Computed values

Compound; System; Method; Remark; log10 of the number of barrier crossings per second per free site from the gas at 1 Torr, 400 °C; log10 of the number of barrier crossings per second per free site from the gas at 1 Torr, 600 °C; log10 of the number of barrier crossings per second per free site from the gas at 1 Torr, 800 °C; log10 of the number of barrier crossings per second per free site from the gas at 1 Torr, 1000 °C; log10 of the surface reaction rate constant in s⁻¹, starting from the adsorbed state, at 400 °C; log10 of the surface reaction rate constant in s⁻¹, starting from the adsorbed state, at 600 °C
otherwise H-passivated Si(001)-2×1 surface with rebonded SB steps; reaction SiHCl3(g) → SiHCl2* + Cl* (dissociative adsorption) at two neighbouring rebonded atoms at a step's foot (bare Si and bare Si), 4.73 nm² cell; transition-state theory on rev-vdW-DF2//r²SCAN+rVV10; "r2SCAN+rVV10 missed its lab check on barriers; a barrierless path may exist; a lower path may exist"; 3.3; 3.1; 3.0; 2.9; 11.5; 11.8